Q: What does LDA give for Pb₃Hg₂S₄Te in R3m (remark: doubtful: it includes the strain energy of another functional's geometry)?
A: The formation energy is -0.36 eV per atom.

Q: What does BLYP give for Ga5Al3N8 in Amm2 (remark: doubtful: it includes the strain energy of another functional's geometry)?
A: The formation energy is -0.95 eV per atom.

Q: What does SevenNet-0+D3(BJ) (machine-learned potential) give for ScInSe₃ in P2/m?
A: The formation energy is -0.86 eV per atom.

Task: estimate the LDA result for cinnabar (HgS) in P3₂21.
Answer: formation energy -0.24 eV per atom
Measurements on it find a formation enthalpy of -58.2 kJ/mol, or -0.302 eV/atom (α (cinnabar), 298 K).

Task: estimate the r²SCAN result for ordered Sn₀.₂Ge₀.₈Se in C2/m.
Answer: formation energy -0.19 eV per atom

Q: What does PBEsol give for MgCdHg4Se2Te4 in C2 (remark: doubtful: it relaxed to a cell whose proportions differ from the given one's by over 8%)?
A: The formation energy is -0.27 eV per atom.

Task: estimate the PBEsol+D3(BJ) result for SrTl₂P₂ in P6₃/mmc.
Answer: formation energy -0.38 eV per atom

Task: estimate the r²SCAN result for Sr₂AgAuO₄ in C2/m.
Answer: formation energy -1.73 eV per atom

Task: estimate the HSE06 result for ordered LaMg₃Si₀.₅Ge₀.₅ in Amm2.
Answer: formation energy -0.37 eV per atom

Task: estimate the SevenNet-0 (machine-learned potential) result for CsCdH₃ in Pm-3m.
Answer: formation energy 0.00 eV per atom

Task: estimate the r²SCAN result for AgInSiSe₄ in I-4.
Answer: formation energy -0.53 eV per atom

Task: estimate the N12 result for TaRuFeTl in F-43m.
Answer: formation energy 0.10 eV per atom